DFT results

| formula | symmetry | method | net spin moment [μB/atom] | expt. |
|---|---|---|---|---|
| Ni | Fm-3m | DFT (PBE) | 0.61 | saturation moment per atom = 0.6 μB (fcc) |
| trigonal VSnSe4 | P3m1, No. 156 | r2SCAN meta-GGA | 0.18 | - |
| V4GaS8 | F-43m | DFT-LDA | 0.36 | saturation moment per atom = 0.062 μB |
| trigonal Ag6Cr2GeF18 | P321, No. 150 | PBE+U | 0.15 | - |